crystal & system & functional & minimum Se–O interatomic distance in charge state +6 [angstrom] & Se off-site displacement, q = +6 [angstrom] & minimum Se–Ti interatomic distance in charge state +1 [angstrom] & Se off-site displacement, q = +1 [angstrom] & minimum Se–Ti interatomic distance in charge state 0 [angstrom] & Se off-site displacement, q = 0 [angstrom] \\
\hline
tetragonal lead titanate & substitutional selenium impurity at the oxygen site (Se$_{\mathrm{O}}$), at the 1b Wyckoff position with 1 Ti nearest neighbours, average distance 1.76 Å & HSE06 & 1.70 & 1.92 & 2.46 & 0.02 & 2.39 & 0.03 \\